Calculated properties

[ωB97M(2)//PBE0-D3(BJ)] the gas-phase reaction AlEt2Cl + NH3 → AlEtCl(NH2) + C2H6 (remark: not checked against measurements; the barrier from the reactants' complex may be much higher): ΔH^‡ at 298 K for one step, referenced to isolated reactants = 17.3 kJ mol⁻¹